First-principles data

| Crystal | Symmetry | System | Functional | Remark | Single-spin-channel residual resistivity ρ_0 (spin parallel to the initial magnetisation) [μΩ cm] | ρ_0↓ (↓ = spin antiparallel to the starting moments) [μΩ cm] |
|---|---|---|---|---|---|---|
| Al3Ti | I4/mmm | antisite disorder, D022 structure, long-range order parameter 0.75, where 1 is ordered and 0 random, begun with parallel moments, atoms at rest, averaged over directions | r2SCAN + Kubo-Greenwood on PBEsol geometries | not checked against measurements; this functional tends to overestimate metals' moments; relaxed without spin | 320 | 320 |